Computed values

When intermetallic CuAu₂ [I4/mmm] is calculated with r²SCAN, the mean Bader effective charge Q_B of Cu is 0.39 e and the mean Bader effective charge Q_B of Au is -0.19 e. We ran r²SCAN on Ba3Ti4Ta4O21 [C2/c] and found that its mean Bader effective charge Q_B of Ba is 1.67 e, its mean Bader effective charge Q_B of Ti is 2.35 e, its mean Bader effective charge Q_B of Ta is 3.04 e and its mean Bader effective charge Q_B of O is -1.27 e. We ran r²SCAN on intermetallic HfPd₃Ga₂ [P3̄m1] and found that its mean Bader effective charge Q_B of Hf is 1.78 e, its mean Bader effective charge Q_B of Pd is -0.83 e and its mean Bader effective charge Q_B of Ga is 0.36 e. When Sc2PdSe [Cmcm] is calculated with r²SCAN, the mean Bader effective charge Q_B of Sc is 1.61 e, the mean Bader effective charge Q_B of Pd is -1.74 e and the mean Bader effective charge Q_B of Se is -1.48 e. We ran r²SCAN on intermetallic Hf₂NbGa [P4/mmm] and found that its mean Bader effective charge Q_B of Hf is 0.86 e, its mean Bader effective charge Q_B of Nb is -0.55 e and its mean Bader effective charge Q_B of Ga is -1.18 e. We ran r²SCAN+rVV10 on Al₂Se₂S [C2/m] and found that its mean Bader effective charge Q_B of Al is 2.28 e, its mean Bader effective charge Q_B of Se is -1.47 e and its mean Bader effective charge Q_B of S is -1.61 e. When GaSc₄C₂Sb [P6̄m2] is calculated with r²SCAN, the mean Bader effective charge Q_B of Sc is 1.65 e, the mean Bader effective charge Q_B of Ga is -1.21 e, the mean Bader effective charge Q_B of C is -2.22 e and the mean Bader effective charge Q_B of Sb is -0.97 e. When intermetallic BaIrSn [C2/m] is calculated with r²SCAN, the mean Bader effective charge Q_B of Ba is 1.26 e, the mean Bader effective charge Q_B of Ir is -1.10 e and the mean Bader effective charge Q_B of Sn is -0.16 e. When Cs2MnU2Te6 [C2/m] is calculated with r²SCAN+rVV10, the mean Bader effective charge Q_B of Cs is 0.78 e, the mean Bader effective charge Q_B of Mn is 1.05 e, the mean Bader effective charge Q_B of U is 1.76 e and the mean Bader effective charge Q_B of Te is -1.02 e. We ran r²SCAN+rVV10 on Pd₃Te₄ (palladium telluride) [R3̄m] and found that its mean Bader effective charge Q_B of Pd is -0.17 e and its mean Bader effective charge Q_B of Te is 0.13 e. We ran r²SCAN on intermetallic PdAgAu₁₄ [Amm2] and found that its mean Bader effective charge Q_B of Pd is 0.03 e, its mean Bader effective charge Q_B of Ag is 0.29 e and its mean Bader effective charge Q_B of Au is -0.02 e. We ran r²SCAN on intermetallic Ba₃Sr₂Ca [Cmmm] and found that its mean Bader effective charge Q_B of Ba is 0.31 e, its mean Bader effective charge Q_B of Sr is -0.04 e and its mean Bader effective charge Q_B of Ca is -0.86 e. We ran r²SCAN+rVV10 on Ba2SiS4 [Pnma] and found that its mean Bader effective charge Q_B of Ba is 1.53 e, its mean Bader effective charge Q_B of Si is 2.73 e and its mean Bader effective charge Q_B of S is -1.45 e. We ran r²SCAN on Y₂Ra₃O₅Cl₂ [I4/mmm] and found that its mean Bader effective charge Q_B of Ra is 1.59 e, its mean Bader effective charge Q_B of Y is 2.15 e, its mean Bader effective charge Q_B of O is -1.48 e and its mean Bader effective charge Q_B of Cl is -0.84 e. We ran r²SCAN on Mo₂B₃ (molybdenum boride) [Cmcm] and found that its mean Bader effective charge Q_B of Mo is 0.90 e and its mean Bader effective charge Q_B of B is -0.60 e. We ran r²SCAN on BaSr4Ti5O15 [P4/mmm] and found that its mean Bader effective charge Q_B of Ba is 1.56 e, its mean Bader effective charge Q_B of Sr is 1.63 e, its mean Bader effective charge Q_B of Ti is 2.34 e and its mean Bader effective charge Q_B of O is -1.32 e.